DFT results

We ran r2SCAN with half a core hole on an O atom (neighbours Ga at 1.89 Å (which has 4 O), Ga at 1.92 Å (4 O), In at 2.20 Å (5 O), Zn at 2.20 Å (5 O); 2.54 Å from the defect) at an O vacancy (charge +2; the missing O was bonded to 3 In and 1 Ga; nearest metals Ga at 2.2 Å, In at 2.2 Å, In at 2.3 Å, In at 2.6 Å and Ga at 3.4 Å) in amorphous InGaZnO4 (remark: such values missed their lab check; a learned potential made the glass) and found that its shift of the onset of the O K-edge absorption (relative to the same atom without the defect) is -0.13 eV and its shift of the centroid of the O K-edge absorption (relative to the same atom without the defect) is -0.21 eV.